At the r²SCAN level, B in fcc Cu (at the Σ3 (111)[11̄0] coherent twin STGB) (at interstitial sites, 1.51 atoms nm⁻² of solute) (remark: the solute's site lies off the boundary plane) shows a min. B-Cu interatomic distance, d_min of 1.94 Å, a Bader-analysis charge state of the boron solute (negative = electrons gained) of -0.25 e and a normal expansion relative to the clean grain boundary of 0.09 Å.